Calculated properties

[r2SCAN ΔSCF on r2SCAN+rVV10 geometries] amorphous SiO2 with a surface Si-CH3 density of 4.1 nm⁻², I atom (bonded to Si of the surface) of reacted HfI4 (split into HfI3 (on O) and I (on Si)), at a coverage of 0.69/nm² (remark: its lab check passed, but had no case like this; one small patch, and a learned potential made the glass; other products may be lower): I 3d5/2 core ionization energy (relative to the vacuum level of the surface with no adsorbate, calibrated using one experimental peak) = 624.96 eV